DFT results

Crystal & Space group & System & experiment & Functional & Result \\
\hline
K3Ti2F9 & C2 & - & - & r2SCAN+U & density ρ 3.14 g/cm3; formation energy with respect to competing phases 12 meV per atom \\
Pt₄NiLa & P6/mmm & - & - & r2SCAN & density ρ 15.17 g/cm3; formation energy with respect to competing phases 14 meV per atom; atomisation energy per atom 5.98 eV atom⁻¹; electronic DOS g(E_F) 0.58 per eV per atom \\
CaNiSi3 & I4mm & - & - & r2SCAN & density ρ 3.82 g/cm3; formation energy with respect to competing phases 13 meV per atom; atomisation energy per atom 4.64 eV atom⁻¹; electronic DOS g(E_F) 0.27 per eV per atom \\
VMnMgTe₃ & R3m & - & - & r2SCAN+rVV10 & density ρ 5.35 g/cm3; formation energy with respect to competing phases 93 meV per atom; atomisation energy per atom 3.60 eV atom⁻¹ \\
AlIn₂NaF₆ & Fm3̄m & - & - & r2SCAN & density ρ 4.57 g/cm3; atomisation energy per atom 4.34 eV atom⁻¹ \\
CoLuSi₂ & Cmcm & - & - & r2SCAN & density ρ 7.82 g/cm3; atomisation energy per atom 5.30 eV atom⁻¹; electronic DOS g(E_F) 0.42 per eV per atom \\
GdBiSc2O6 & P21/m & - & - & r2SCAN & density ρ 7.17 g/cm3; formation energy with respect to competing phases 33 meV per atom; atomisation energy per atom 6.31 eV atom⁻¹ \\
pyrite-type CdSe2 & Pa-3 & - & - & r2SCAN & density ρ 6.03 g/cm3; formation energy with respect to competing phases 44 meV per atom; atomisation energy per atom 2.51 eV atom⁻¹ \\
VP₂O₇ & P2₁ & - & - & r2SCAN+rVV10 & density ρ 3.03 g/cm3; formation energy with respect to competing phases -9 meV per atom; atomisation energy per atom 5.66 eV atom⁻¹ \\
CoSr₂TlO₅ & P4/mmm & - & - & r2SCAN & density ρ 7.09 g/cm3; atomisation energy per atom 4.70 eV atom⁻¹; electronic DOS g(E_F) 0.19 per eV per atom \\
CuHfGe & P6₃/mmc & nonmagnetic calculation & - & r2SCAN & density ρ 11.00 g/cm3; atomisation energy per atom 5.19 eV atom⁻¹; electronic DOS g(E_F) 0.31 per eV per atom \\
Bi2AuS3Cl & Cm & - & - & vdW-DF3-opt2 & density ρ 6.02 g/cm3; formation energy with respect to competing phases 105 meV per atom \\
CsPSO6 & P21/m & - & - & r2SCAN & density ρ 3.62 g/cm3; formation energy with respect to competing phases 71 meV per atom; atomisation energy per atom 4.53 eV atom⁻¹ \\
FeCu₂Na₃O₆ & C2/m & - & - & r2SCAN+U & density ρ 4.70 g/cm3; formation energy with respect to competing phases 33 meV per atom \\
wurtzite-derived BeSiN₂ & - & - & density 3.24 g/cm³ (298 K, X-ray) & r2SCAN & density ρ 3.24 g/cm3; formation energy with respect to competing phases -143 meV per atom; atomisation energy per atom 5.91 eV atom⁻¹ \\
TaScO₄ & Pnc2 & nonmagnetic calculation & - & r2SCAN & density ρ 6.89 g/cm3; atomisation energy per atom 7.33 eV atom⁻¹ \\